Simulation summary

## Ti substituting for Si at the (112)[1-10] symmetric tilt grain boundary in C11b MoSi2, one solute atom per 0.82 nm²
GGA-PBEsol results
remark: not checked against measurements; the solute relaxes over 1 Å off that site
minimum segregation energy over all sites, relative to a substitutional site in bulk MoSi2 (negative if bound): -1.41 eV